Simulation summary

At the HSE06//r²SCAN+rVV10 level, the reaction H(surface) + HBr(g) → Br(surface) + H2(g) on Ge(110), with one H on each top Ge atom, after replacing 6.6 H per nm² by Br (1.36 nm² cell) (remark: r2SCAN+rVV10 missed its lab check on metals) shows a mean ΔE_rxn from zero up to this coverage of -0.45 eV and an average reaction energy from 4.4 per nm² to this coverage of -0.16 eV.